all-amorphous Al2O3-on-SiO2 stack, Al atom (bonded to 4 O at 1.75 to 1.94 Å and 1 Al at 2.67 Å; 2.7 Å from the defect's centre; 5.3 Å into the amorphous Al2O3 from the interface) at an O vacancy (charge -2; 5.2 Å into the amorphous Al2O3 from the interface) in a stack | PBEsol ΔSCF on HSE06 geometries (remark: atoms' shifts narrowly missed their lab check; one small model of the interface; the frozen core made Al's shifts 12% off in test molecules) | Al 2p binding energy shift with respect to the same atom without the defect: -2.00 eV | Al 2p ΔBE, initial-state part (with defect minus without, same atom): -1.29 eV | final-state contribution to the Al 2p core-level shift relative to the same atom without the defect: -0.71 eV